Computed values

Compound  Symmetry  Case  Method  Magnetization M [Bohr magnetons per atom]
alpha-Sr2VO4  I4/mmm  +3% biaxial strain in the (001) plane  rMS-RPBEl  0.14
tetragonal K$_{2}$MnCl$_{4}$Br$_{2}$  I4/mmm, No. 139  +1.2% biaxial strain in the (001) plane  DFT-PBEsol  0.33